| Formula | Symmetry | System | Theory | Density of states within about 0.4 eV of the Fermi level [states/eV per atom] |
|---|---|---|---|---|
| W₃Pt | Pm3̄n | - | PBEsol | 0.879 |
| Ti₃Mo₂Si₃C₈ | P3m1 | gallium at the silicon position (GaSi) (site 1 of 3), 11.1% Ga-doped | r²SCAN+SOC | 0.323 |